First-principles data

compound  symmetry  system  theory  remark  result
BiF6HgLi  No. 143  -  PET-OMat-S (machine-learned potential)  -  average volume per atom 13.0 Å^3/atom
Cu4ScTiZr6  No. 107  biaxial ε_∥ = +2.4%, (001) plane  SevenNet-l3i5 (machine-learned potential)  -  lowest optical phonon frequency at Γ (imaginary shown as negative) 44.23 cm⁻¹
BaN2S2Sr4  No. 12  -  r²SCAN  without LO-TO splitting  highest Γ-point phonon frequency 381 cm⁻¹
CaCuSr2  No. 99  -  SevenNet-0 (machine-learned potential)  without LO-TO splitting  highest Γ-point phonon frequency 151 cm⁻¹